Computed values

- rhombohedral ZrPu3Rb2O12 (R-3): r²SCAN+U magnetisation 0.21 T
- monoclinic UMgF5 (C2/c): r²SCAN+U magnetisation 0.32 T
- monoclinic CoHC5O4 (C2/m): r²SCAN magnetisation 0.32 T
- rhombohedral Ni2Co3 (R-3m): r²SCAN magnetisation 1.51 T, spin polarisation at Fermi level -67 % [experimental value: Ni0.4Co0.6 (alloy, fcc, Fm-3m): saturation magnetisation 1.4 T]
- trigonal Ga2EuSi2O8 (P-3): r²SCAN magnetisation 0.44 T, spin polarisation at Fermi level 87 %
- rhombohedral Cu2CoFe3P6O24 (R3): r²SCAN+U magnetisation 0.027 T
- monoclinic UYRb2Se4 (P2/m): r²SCAN+rVV10 magnetisation 0.14 T
- cubic SnTi6Sb (Pm-3): r²SCAN magnetisation 0.50 T, spin polarisation at Fermi level -45 %
- Cs2NaCaF6 (Fm-3m): r²SCAN magnetisation 0.063 T, spin polarisation at Fermi level -100 %
- cubic V4CuS8 (F-43m): r²SCAN magnetisation 0.27 T, spin polarisation at Fermi level 81 %
- tetragonal AlGaIrCo (P4mm): r²SCAN magnetisation 0.10 T, spin polarisation at Fermi level 39 %
- monoclinic ZrLaBa2O6 (C2/m): r²SCAN magnetisation 0.069 T, spin polarisation at Fermi level -100 %
- triclinic GaBa2F8 (P-1): r²SCAN magnetisation 0.072 T, spin polarisation at Fermi level -100 %
- hexagonal Rh4BaB (P6/mmm): r²SCAN magnetisation 0.11 T, spin polarisation at Fermi level -1 %
- monoclinic manganese(II) metaphosphate (C2/c): r²SCAN+U magnetisation 0.25 T
- CaPuV2O8 (I-4m2): r²SCAN+U magnetisation 0.29 T
- tetragonal PtCoMn6 (P4/mmm): r²SCAN magnetisation 0.76 T, spin polarisation at Fermi level -63 %
- triclinic C18H26N4NiO4 (P-1): r²SCAN+rVV10 magnetisation 0.051 T
- orthorhombic Mo6BaO10 (Pnma): r²SCAN+U magnetisation 0.11 T
- tetragonal AgMgLaCa (P4mm): r²SCAN magnetisation 0.028 T, spin polarisation at Fermi level 13 %
- monoclinic NpSrK2Cl8 (P2/m): r²SCAN+rVV10 magnetisation 0.10 T
- orthorhombic Hf3Sc13 (Amm2): r²SCAN magnetisation 0.20 T, spin polarisation at Fermi level 6 %
- LaSc4Mg5 (P4/mmm): r²SCAN magnetisation 0.001 T, spin polarisation at Fermi level -4 %
- Mn6ZnGeN2 (P4/mmm): r²SCAN magnetisation 0.012 T, spin polarisation at Fermi level 6 %
- triclinic PdCo2KBr8 (P-1): r²SCAN+U+rVV10 magnetisation 0.17 T
- cubic Co7Hf4Si6 (Im-3m): r²SCAN magnetisation 0.044 T, spin polarisation at Fermi level 57 %
- triclinic HgCuH2F8 (P-1): r²SCAN+rVV10 magnetisation 0.029 T, spin polarisation at Fermi level -63 %
- rhombohedral Fe8TiY3 (R3m): r²SCAN magnetisation 0.85 T, spin polarisation at Fermi level -39 %
- hexagonal Fe3LaSi2 (P63/mmc): r²SCAN magnetisation 0.74 T, spin polarisation at Fermi level -13 %
- Na3Ce2VSe6 (C2/m): r²SCAN+rVV10 magnetisation 0.16 T, spin polarisation at Fermi level 100 %
- Co12Zn2P7 (P-6): r²SCAN magnetisation 0.12 T, spin polarisation at Fermi level -1 %
- monoclinic Pu2UNa3S6 (C2/m): r²SCAN magnetisation 0.53 T